Simulation summary

uncovered (100) face of Si₀.₅Ge₀.₅, reconstructed into asymmetric dimers with primitive (2×2) periodicity, N atom (bonded to 2 C, and to Si of the surface) of intact adsorbed pyridine, adsorbed at an areal density of 0.82/nm² | PBEsol ΔSCF on r²SCAN+rVV10 geometries (remark: one random arrangement of the alloy; less sure, as electrons probably drifted into a level that the hole pulls down) | N 1s XPS binding energy referred to the vacuum level of the surface before adsorption and calibrated to a single measured peak 405.25 eV
α-quartz SiO2 (P3221), Al on Si's site next to a vacancy of O, in its lowest form at each charge | r2SCAN meta-GGA (remark: not checked against measurements) | relaxation volume ΔV_rel of the +1 charge state, Fermi energy at the valence band edge 5.0 Å^3 | relaxation volume at charge +1, Fermi level at the bottom of the conduction band 19.9 Å^3 | dE_f/dε_∥ ((001) biaxial strain, tension positive, charge state +1, EF = E_VBM) -15 meV/% | rate of change of the formation energy with uniaxial-stress tensile strain along [100], q = +1, Fermi energy at the valence band edge, lowest value over orientations -29 meV/% | maximum strain derivative of the defect formation energy over orientations, uniaxial tension along [100], charge state +1, Fermi level at the VBM 8 meV/%
Ta-decorated Σ5(001) twist GB in fcc-Rh, replacing Rh, 2.77 solute atoms per nm² | LAK + Landauer transport (remark: the same calculation in r2SCAN missed its lab check on pure metals' clean boundaries; the solute changed the boundary's structure; may not be converged) | impurity-induced excess boundary resistance (resistance × area) 0.112 fΩ m² | specific resistance 0.487 fΩ m² | electron reflection coefficient R (mean) 53.9 % | area-normalized Landauer conductance 1.106 ×10¹⁵ S/m²
the product complex of the gas-phase reaction NH3 + Si(OH)3(Si(OH)3) → SiH(OH)3 + Si(OH)3(NH2), singlet; second reactant: a molecular model of an oxygen vacancy, which is an Si-Si bond; surface modeled: silica | ωB97X-D3(BJ) | H-N internuclear distance for the bond broken in going from reactants to products 4.60 angstrom | H-N MBO (bond broken on reaction) 0.00 | scissile Si–Si bond distance 4.17 angstrom | breaking Si–Si bond order from Mayer analysis 0.00 | H–Si distance (bond formed in the reaction) 1.47 angstrom | Mayer bond order of the H–Si bond formed in the reaction 0.97
the gas-phase dissociative ionization e⁻ + LaCl2(SH) → LaCl(SH)⁺ + Cl + 2 e⁻ | ωB97M-V//ωB97X-D3(BJ) (remark: not checked against measurements) | 0 K thermochemical threshold energy 11.12 eV
freestanding HfO₂ membrane with (101) faces and 3 cation layers, derived from the polar oIII polymorph (Pca2_1), polar axis ∥ c, adsorbate-free, P+ and P− faces refer to the as-cut slab | r²SCAN+rVV10 (remark: not checked against measurements) | E_rel of the parent crystal (reference: bulk monoclinic P21/c) 44.8 meV per cation
amorphous InGaZnO4 of low density (5.24 g/cm³), O atom (bonded to 2 In and 1 Zn; 2.88 Å from the defect) at interstitial H (charge -1; as H on metal; nearest metals In at 1.8 Å, In at 2.9 Å, Zn at 3.3 Å, In at 3.4 Å and Zn at 3.5 Å) | r2SCAN meta-GGA (remark: such values missed their lab check; a learned potential made the glass; usually not the lowest form at this charge) | C_Q(¹⁷O) 4.16 MHz | electric-field-gradient (EFG) asymmetry η 0.53
Cu (Fm3̄m, #225), S interstitial (Sᵢ), at 1 bar S₂, assuming no compound formation | PBEsol on rescaled r²SCAN geometries (remark: not checked against measurements) | base-10 logarithm of the solid solubility of sulfur at 100 °C in atoms per matrix atom -30.9 | base-10 logarithm of the solid solubility of sulfur at 400 °C in atoms per matrix atom -19.2 | base-10 logarithm of the solid solubility of sulfur at 800 °C in atoms per matrix atom -13.8
reaction MoCp(CO)2* → Mo(CO)2* + (Cp)* on Mo(110) precovered with 11.4 O per nm², supercell area of 1.75 nm² | optB88-vdW//rev-vdW-DF2 (remark: the same calculation in rev-vdW-DF2 missed its lab check on clean surfaces' barriers; the layer has a lower arrangement that the search missed; the barrier may be far too high, as the path may not begin at the reactant's lowest pose) | barrier height from the adsorbed reactant to the transition state 3.70 eV
SiIN(CH₃)₂(ads) on HfSi(210) (Si-term., b < c < a) | rev-vdW-DF2 (remark: some starts fell apart, so it may be short-lived) | Bader charge on the adsorbate (net) -0.62 e | work-function difference between the surface with and without the adsorbate, one adsorbate per 1.07 nm² -0.41 eV | highest-frequency harmonic mode of the adsorbate 3012 cm-1
gas-phase reaction GeMe3(CH2Ph) → GeMe3 + CH2Ph | a collision-limit estimate on r²SCAN-D4//PBE0-D3(BJ) (remark: not checked against measurements) | upper limit of log10 k∞ (k∞ in s⁻¹) at 200 °C -9.1 | upper limit of log10 k∞ (k∞ in s⁻¹) at 300 °C -4.0 | upper limit of log10 k∞ (k∞ in s⁻¹) at 400 °C -0.5
Sn on W's site in amorphous WN, mean over sites | RPBE on r²SCAN geometries (remark: not checked against measurements; a learned potential made the glass) | E_sub (vs. bulk Sn and bulk W) 2.32 eV
Ti_Al at the Σ5 (310)[001] STGB of CsCl-type NiAl, optimal segregation site, A = 0.78 nm² per solute atom | r2SCAN meta-GGA | distance between the titanium solute and its closest nickel neighbor 2.43 angstrom | distance between the titanium solute and its closest aluminum neighbor 2.84 angstrom | Voronoi volume of the Ti solute 12.9 Å^3
monoclinic As2Se3 (P21/c), Cu on As's site, on the 4e site with 3 Se neighbours at a mean 2.43 Å | DD-RSH-CAM (remark: less sure for a partly filled d or f shell; this method missed its lab check) | (-/2+) charge transition level above the VBM 0.60 eV | (-/2+) charge transition level below the CBM 1.58 eV | (2-/-) charge transition level above the VBM 1.69 eV | (2-/-) charge transition level below the CBM 0.50 eV
Ni2Al3 (P-3m1), Ni vacancy | PBEsol + transition-state theory with r²SCAN vibrations (remark: the same calculation in r2SCAN missed its lab check on diffusion in compounds) | log10 of the defect diffusion coefficient along the c axis in cm²/s at 300 °C -23.7
ScNi₄Sn (F4̄3m, #216), DFT-r2SCAN optimised crystal structure | HSE06 hybrid DFT | ρ₀λ figure of merit in the constant-mean-free-path approximation 14.5 ×10⁻¹⁶ Ω m²
amorphous Si2N2O, reaction Si-O + HCl → Si-Cl + H-O of one molecule with one Si-O bond, at one 1.63 Å bond picked for a low transition state and for a low product, with the attacked Si bonded to 3 O and 1 N, and the leaving O to 2 Si at an angle of 120° to the bond | r²SCAN on r²SCAN+rVV10 geometries (remark: the same calculation in r2SCAN+rVV10 missed its lab check on reaction energies; a learned potential made the glass; the attacked bond doesn't fully break) | reaction energy ΔE referenced to the isolated molecule and the bare glass, negative if favorable 0.04 eV
reaction Ta(N(CH3)2)2* → Ta(N(CH3)2)* + N(CH3)2* on N-terminated ε-TaN(10-11) | harmonic transition-state theory on r²SCAN+rVV10//rev-vdW-DF2 (remark: the same calculation in rev-vdW-DF2 missed its lab check on barriers) | log10 of the forward rate coefficient in s⁻¹ at 200 °C 1.9 | log10 of the forward rate coefficient in s⁻¹ at 300 °C 3.8 | log10 of the forward rate coefficient in s⁻¹ at 400 °C 5.1 | log10(k_rev/s⁻¹) at 300 °C, per site at unit coverages 4.6
AlN, Ir-for-Al substitution (IrAl), using elemental reference phases for the atomic chemical potentials | r²SCAN with HSE06 band edges (remark: not checked against measurements) | defect formation enthalpy with the Fermi energy at midgap 7.80 eV | equilibrium charge state for a mid-gap Fermi level 0.00 e
amorphous phase of In-Ga-Zn-O with 4:2:3 cation stoichiometry, Ga atom (bonded to 4 O; 3.72 Å from the defect) at an O vacancy (charge +2; the missing O was bonded to 2 In, 1 Ga and 1 Zn; nearest metals Ga at 2.0 Å, In at 2.1 Å, In at 2.5 Å, Zn at 2.6 Å and Zn at 3.2 Å) | r2SCAN meta-GGA (remark: such values missed their lab check; a learned potential made the glass) | quadrupole interaction constant C_Q of the ⁷¹Ga nucleus 9.2 MHz | electric-field-gradient (EFG) asymmetry η 0.75
bare (110) face of tungsten, reaction Mo(NMe2)4 → C8H23MoN4* + H* (by C-H scission; Mo(NMe2)4 = tetrakis(dimethylamido)molybdenum), lateral cell area 1.13 nm², under 10 Pa of gas | transition-state theory on optB88-vdW//r²SCAN+rVV10 (remark: r2SCAN+rVV10 missed its lab check on sticking probabilities; a lower, reacted state exists; other bonds change too; with estimated vibrations) | log10(k_rev/s⁻¹) at 250 °C -3.0 | log10 γ (γ = reaction probability per collision) at 250 °C 0.0
Si substituting for Ti at the (101) twin boundary in C54 TiSi₂, 1.24 solute atoms per nm², with a the shortest axis and c the longest | PBEsol + Landauer transport (remark: the same calculation in r2SCAN missed its lab check on pure metals' clean boundaries; may not be converged) | impurity-induced excess boundary resistance (resistance × area) 0.309 fΩ m² | specific resistance 1.28 fΩ m² | electron reflection coefficient R (mean) 45.1 % | area-normalized Landauer conductance 0.3527 ×10¹⁵ S/m²
monoclinic (P21/c) HfO2 with La on 3.12% of the cation sites, Sc on 3.12% of the cation sites and compensating vacancies on 1.56% of the O sites, stress-free, one quasi-random Hf30LaScO63 cell | r2SCAN meta-GGA (remark: not checked against measurements) | ε∞ (mean) 4.53
aniline adsorbed on hydroxylated monoclinic ZrO2(-111), with 4.5 bridging OH per nm², coverage 0.75 per nm², intact | HSE06-D3//r²SCAN+rVV10 (remark: not checked against measurements; a bond of the surface opens) | Ead (negative values indicate attraction to the surface) -1.72 eV
the gas-phase dissociative ionization e⁻ + InCl2(StBu) → InCl2⁺ + StBu + 2 e⁻ | B2GP-PLYP-D3(BJ)//ωB97X-D3(BJ) (remark: not checked against measurements) | 0 K thermochemical threshold energy 11.07 eV
amorphous phase of In-Ga-Zn-O with 2:1:3 cation stoichiometry, In atom (neighbours O at 2.08, 2.15, 2.23 and 2.43 Å; H at 2.02 Å; nearest metal Zn at 3.04 Å; 2.02 Å from the defect) at an O vacancy holding one H (charge 0; as H on metal; the missing O was bonded to 2 In and 1 Zn; nearest metals Zn at 1.8 Å, In at 2.1 Å, In at 2.3 Å, In at 3.4 Å and Zn at 3.4 Å) | HSE06 on r²SCAN geometries (remark: not checked against measurements; a learned potential made the glass; it may ionize in a larger cell; this method's Ga and In couplings were 30 to 70% too small in two measured radicals; the isotropic part lacks core polarization; this form is never the stable one in HSE06) | a_iso(¹¹⁵In) 1727 MHz | smallest-magnitude principal value of the ¹¹⁵In hyperfine tensor 1678 MHz | A_mid(¹¹⁵In) (hyperfine principal value of intermediate magnitude) 1679 MHz | largest-magnitude principal value of the ¹¹⁵In hyperfine tensor 1823 MHz
rutile TiO2 (P42/mnm), Se on O's site, in the growth that favours it most, with chemical potentials relative to the elements of -0.68 eV for Se and -3.71 eV for O | r²SCAN with HSE06 band edges (remark: an unsure finite-size correction; not checked against measurements) | formation energy at the VBM for charge state +6 -10.30 eV
a-SiO₂ with OH:Si = 1:6 (Si₃₆O₇₅H₆ cell), reaction Si-O + NH3 → Si-NH2 + H-O of one molecule with one Si-O bond, in the reactant complex for cleavage of one typical Si–O bond (length 1.61 Å, Si–O–Si angle 156°, Si center bound to 4 O, departing O to 2 Si) | r²SCAN+rVV10 (remark: the glass is a bond-switching model) | Bader charge on the attacked Si atom 3.27 e | net Bader charge on the departing O -1.64 e | partial charge (Bader) on the molecule's N -1.18 e | atoms-in-molecules (AIM) net charge of the transferred hydrogen 0.40 e
SiO₂/Si(001) (model 3), regular Si-Si bond with added H (charge -1; 0.5 Å into the Si from the interface; nearest its centre are Si at 0.7 Å, O at 1.2 Å and O at 1.9 Å) in a stack | PBEsol on HSE06 geometries (remark: atoms' shifts narrowly missed their lab check; one small model of the interface; the passivant doesn't stay bonded at the defect; the named bond stays whole, and another breaks) | defect-induced Si 2p core-level binding energy shift (initial-state approximation, single atom at 4.5 Å from the defect centre, higher-valued of 2 groups there) -0.18 eV | initial-state O 1s XPS shift produced by the defect at a single atomic site 5.1 Å from its center -0.48 eV | initial-state O 1s XPS shift produced by the defect at a single atomic site 5.3 Å from its center -0.40 eV | initial-state O 1s XPS shift produced by the defect at a single atomic site 5.4 Å from its center -0.80 eV | initial-state Si 2p XPS shift produced by the defect at a single atomic site 6.0 Å from its center -0.26 eV | initial-state O 1s XPS shift produced by the defect at a single atomic site 6.2 Å from its center -0.17 eV
gaseous AlMe2(iBu), name: isobutyldimethylaluminium | binary-encounter-Bethe (BEB) theory on Hartree-Fock orbitals with an ωB97M-V threshold (remark: not checked against measurements) | σ_ion (total, electron impact, 10 eV) 0.148 Å² | σ_ion (total, electron impact, 12 eV) 0.672 Å² | σ_ion (total, electron impact, 15 eV) 2.39 Å² | σ_ion (total, electron impact, 20 eV) 7.11 Å² | σ_ion (total, electron impact, 30 eV) 13.7 Å² | σ_ion (total, electron impact, 50 eV) 19.0 Å²
4H-SiC (P6₃mc, #186), C interstitial (Cᵢ), total spin moment of 1 μB in the +1 charge state and 2 μB in the 0 charge state | DD-r²SCAN (remark: the spin is unsure; such values missed their lab check) | lattice relaxation energy in charge state +1, starting from the relaxed structure of charge state 0 0.46 eV | HR factor, q = +1, starting at the q = 0 geometry 6.1 | effective harmonic phonon energy of the q = +1 potential energy curve in the +1/0 configuration coordinate diagram 68 meV | lattice relaxation energy in charge state 0, starting from the relaxed structure of charge state +1 0.48 eV | HR factor, q = 0, starting at the q = +1 geometry 6.1 | effective harmonic phonon energy of the q = 0 potential energy curve in the +1/0 configuration coordinate diagram 72 meV
product complex of the gas-phase ligand exchange Ir(acac)(CO)2 + AlCl3 → IrCl(CO)2 + Al(acac)Cl2, singlet; acac: acetylacetonate | ωB97X-D3(BJ) | Al–O distance (bond formed in the reaction) 1.82 angstrom | Mayer bond order of the Al–O bond formed in the reaction 1.52